First-principles data

crystal; system; functional; remark; uncorrected ΔEox (stoichiometric → oxidised interface, vs. O₂ at 0 K) [eV per O added]
polar Pca2_1 HfO₂(001) slab between the Ti faces of two TiN(111) electrodes shorted together; 8 cation planes thick, rock-salt TiN strained to fit the film, abrupt single-domain model, polarization counted from cubic fluorite, with 1/2 O added for each outermost cation at its top interface, polarized toward the top interface; LDA on r2SCAN+rVV10 geometries; "not checked against measurements; includes any change in the interface's reconstruction"; -6.03
polar Pca2_1 Hf₀.₅Zr₀.₅O₂(001) slab between the O faces of two RuO₂(100) electrodes shorted together; 8 cation planes thick, ordered alloy, rutile RuO2 strained to fit the film, abrupt single-domain model, polarization counted from cubic fluorite, with 1 O added for each outermost cation at its top interface, polarized away from the top interface; r2SCAN+rVV10; "not checked against measurements; an energy is sensitive to spin; the reference film became distorted at an interface; includes any change in the interface's reconstruction"; 0.57
wurtzite AlN(0001) capacitor with short-circuited Pt(111) electrodes; 8 cation planes thick, fcc Pt strained to fit the film, single domain, with 1/3 O added for each outermost cation at its top interface, polarized away from the top interface; r2SCAN+rVV10; "not checked against measurements; an electrode reconstructed; an interface reacted; an electrode reconstructed in the reference capacitor; includes any change in the interface's reconstruction"; -2.60
wurtzite-phase Al₀.₆₇Sc₀.₃₃N (0001) layer between two grounded Ti-terminated TiN (111) contacts; 8 cation planes thick, ordered alloy with zigzag chains of the rarer cation, rock-salt TiN strained to fit the film, single domain, with 1/3 O added for each outermost cation at its top interface, polarized toward the top interface; PBEsol with a finer k-mesh on r2SCAN+rVV10 geometries; "not checked against measurements; the electrode is strained by up to 5.6%; includes any change in the interface's reconstruction"; -4.87
a shorted capacitor of polar (Pca21) HfO2 (111) between Ru(0001) electrodes; 6 cation planes thick, hcp Ru strained to fit the film, abrupt single-domain model, polarization counted from cubic fluorite, with 1 O added for each outermost cation at its top interface, polarized away from the top interface; r2SCAN+rVV10; "not checked against measurements; includes any change in the interface's reconstruction"; -2.33